Simulation summary

Within r2SCAN meta-GGA, YbZn2P2 (P-3m1) is found to have a C44 of 46.20 GPa, a ν_VRH of 0.241, a polycrystalline longitudinal sound velocity of 4.683 km s⁻¹, a v_t (polycrystal) of 2.736 km s⁻¹ and a Debye characteristic temperature from elastic data of 341.9 K.
Within SevenNet-0 (machine-learned potential), Al6CuNi3 (P3m1) is found to have a C44 of 33.68 GPa, a ν_VRH of 0.366, a polycrystalline longitudinal sound velocity of 6.199 km s⁻¹, a v_t (polycrystal) of 2.853 km s⁻¹ and a Debye characteristic temperature from elastic data of 396.3 K.
Pt4Co4Ge (I4/mmm) was studied in SevenNet-0 (machine-learned potential), where its C44 equals 58.70 GPa, its ν_VRH equals 0.391, its polycrystalline longitudinal sound velocity equals 4.245 km s⁻¹, its v_t (polycrystal) equals 1.794 km s⁻¹ and its Debye characteristic temperature from elastic data equals 253.1 K.
Sc5PdZn4 (P4/mmm) was studied in PET-OMAD-S (machine-learned potential), where its C44 equals 59.56 GPa, its ν_VRH equals 0.283, its polycrystalline longitudinal sound velocity equals 4.978 km s⁻¹, its v_t (polycrystal) equals 2.739 km s⁻¹ and its Debye characteristic temperature from elastic data equals 347.9 K.
Hg3S5Se3Zn5 (P3m1) was studied in MACE-MPA-0 (machine-learned potential), where its C44 equals 15.26 GPa, its ν_VRH equals 0.338, its polycrystalline longitudinal sound velocity equals 3.727 km s⁻¹, its v_t (polycrystal) equals 1.843 km s⁻¹ and its Debye characteristic temperature from elastic data equals 214.0 K.
Within r2SCAN meta-GGA, Ag2CrPt9 (P4/mmm) (remark: doubtful) is found to have a C44 of 81.62 GPa, a ν_VRH of 0.364, a polycrystalline longitudinal sound velocity of 4.158 km s⁻¹, a v_t (polycrystal) of 1.923 km s⁻¹ and a Debye characteristic temperature from elastic data of 259.5 K.
Sc4IrAg2Zn (R-3m) was studied in PET-OMAD-S (machine-learned potential), where its C44 equals 33.34 GPa, its ν_VRH equals 0.326, its polycrystalline longitudinal sound velocity equals 4.533 km s⁻¹, its v_t (polycrystal) equals 2.303 km s⁻¹ and its Debye characteristic temperature from elastic data equals 292.9 K.
Cr3Ge2Mn3 (R32) was studied in MACE-MPA-0 (machine-learned potential), where its C44 equals 97.05 GPa, its ν_VRH equals 0.211, its polycrystalline longitudinal sound velocity equals 5.590 km s⁻¹, its v_t (polycrystal) equals 3.385 km s⁻¹ and its Debye characteristic temperature from elastic data equals 480.8 K.
Within SevenNet-l3i5 (machine-learned potential), O9Sr3Ta2Ti (P-3m1) is found to have a C44 of 88.22 GPa, a ν_VRH of 0.307, a polycrystalline longitudinal sound velocity of 6.138 km s⁻¹, a v_t (polycrystal) of 3.237 km s⁻¹ and a Debye characteristic temperature from elastic data of 456.8 K.
AuCNi3 (Pm-3m) was studied in SOGGA, where its C44 equals 49.92 GPa, its largest local magnetic moment (spin contribution) equals 0.171 μ_B, its ν_VRH equals 0.370, its polycrystalline longitudinal sound velocity equals 5.305 km s⁻¹, its v_t (polycrystal) equals 2.411 km s⁻¹ and its Debye characteristic temperature from elastic data equals 366.2 K.
Within MACE-MPA-0 (machine-learned potential), GaIr4Ni3 (I4/mmm) is found to have a C44 of 127.7 GPa, a ν_VRH of 0.334, a polycrystalline longitudinal sound velocity of 4.995 km s⁻¹, a v_t (polycrystal) of 2.492 km s⁻¹ and a Debye characteristic temperature from elastic data of 352.5 K.
Al3CuPt3 (R3m) was studied in EAM (force field) (remark: doubtful: it relaxed to a cell whose proportions differ from the given one's by over 8%), where its C44 equals 40.82 GPa, its ν_VRH equals 0.355, its polycrystalline longitudinal sound velocity equals 4.253 km s⁻¹, its v_t (polycrystal) equals 2.014 km s⁻¹ and its Debye characteristic temperature from elastic data equals 273.0 K.
AlHf5Rh4 (P4/mmm) was studied in PET-OMat-S (machine-learned potential), where its C44 equals 46.09 GPa and its ν_VRH equals 0.389.
Within SevenNet-l3i5 (machine-learned potential), MnPd6Rh (P4/mmm) is found to have a C44 of 91.98 GPa, a frequency of the highest optical mode at Γ in the computed cell of 207.3 cm-1, a ν_VRH of 0.334, a polycrystalline longitudinal sound velocity of 4.658 km s⁻¹, a v_t (polycrystal) of 2.328 km s⁻¹ and a Debye characteristic temperature from elastic data of 314.9 K.
Co3GaMn2S8 (R-3m) was studied in r2SCAN meta-GGA (remark: not the ground state), where its C44 equals 40.08 GPa, its largest local magnetic moment (spin contribution) equals 4.156 μ_B, its ν_VRH equals 0.298, its polycrystalline longitudinal sound velocity equals 6.126 km s⁻¹, its v_t (polycrystal) equals 3.287 km s⁻¹ and its Debye characteristic temperature from elastic data equals 426.3 K.
Au3Pt2Y3 (P-62m) was studied in SevenNet-0 (machine-learned potential), where its C44 equals 28.56 GPa, its ν_VRH equals 0.392, its polycrystalline longitudinal sound velocity equals 3.195 km s⁻¹, its v_t (polycrystal) equals 1.345 km s⁻¹ and its Debye characteristic temperature from elastic data equals 161.4 K.